Pt$_{7}$CdSi$_{2}$ (I4/mmm)
functional: DFT-r2SCAN
λ × mean-squared phonon energy: 77.4 meV²
logarithmic average phonon frequency ω$_{log}$ in r2SCAN: 12.0 meV